{"compound": "In3Te4", "space_group": "R-3m, rhombohedral", "method": "r²SCAN+rVV10", "magnetic moment [μB/atom]": 0.00}
{"compound": "AgInS2", "space_group": "Pna21", "method": "DFT (r2SCAN)", "magnetic moment [μB/atom]": 0.00}
{"compound": "4H-SiC, doped with 10^20.05 cm⁻³ Al, grown at 2100 °C with anion share 1", "method": "HSE06 defect energies in mass action", "log10 of the holes per cm³": 18.99, "supersaturation [eV]": -0.129}
{"compound": "Ir3Au/Ru(0001) (ε = −1%, T = 300 °C, p = 10000 Pa)", "method": "VASP (RPBE)", "lowest exchange energy with the second layer [eV]": 0.08, "barrier of OH + H [eV]": 0.75, "log10 of the cleaning time in seconds": -1.66}
{"compound": "MgAu3", "space_group": "I4/mmm, tetragonal", "method": "DFT (r2SCAN)", "magnetic moment [μB/atom]": 0.00}
{"compound": "AcCBr", "space_group": "C2/m, monoclinic", "method": "r²SCAN+rVV10", "magnetic moment [μB/atom]": 0.00}
{"compound": "ordered LaOI0.5Cl0.5", "space_group": "P4mm, tetragonal", "method": "DFT (r2SCAN)", "magnetic moment [μB/atom]": 0.00}
{"compound": "TlSi3As3", "space_group": "Pbam, orthorhombic", "method": "r²SCAN+rVV10", "magnetic moment [μB/atom]": 0.00}
{"compound": "Sm2Bi4O9", "space_group": "Ibam, orthorhombic", "system": "non-spin-polarized", "method": "DFT (r2SCAN)", "formation energy [eV/atom]": -2.11}
{"compound": "WSe2 with 10^20.64 niobium dopant atoms per cubic centimetre, synthesized at 1100 °C with the anion share set to 0.7", "method": "HSE06 defect energies with mass action", "log10 of the holes per cm³": 20.64, "supersaturation [eV]": -0.266}
{"compound": "GaAs:Zn (40% AlAs, [Zn] = 10^19 cm⁻³, growth temperature 650 °C, anion share 0.3)", "method": "VASP (PBEsol)", "log10 of the holes per cm³": 19.00, "acceptor level [eV]": 0.0399, "log10 of the solubility per cm³": 19.75, "supersaturation [eV]": -0.266}
{"compound": "−1.5% strained Si surface made up of F-Si-Si-Br dimers", "method": "DFT (PBE)", "strain and crowding energy [eV per dimer]": 0.19, "ionisation energy [eV]": 5.68}
{"compound": "1T-ZrTe2", "space_group": "P-3m1", "method": "r²SCAN+rVV10", "volume [Å³/atom]": 30.9}
{"compound": "LiOsP(001) surface", "space_group": "P4/nmm, tetragonal", "system": "another cut of the same face", "method": "r²SCAN+rVV10", "surface energy [J/m2]": 1.39}
{"compound": "Na2PbHg3Cl12", "space_group": "C2/m, monoclinic", "method": "HSE06+D3", "volume [Å³/atom]": 26.6}
{"compound": "cesium lead tribromide", "space_group": "R-3, rhombohedral", "method": "r²SCAN+rVV10", "theoretical band gap [eV]": 3.83}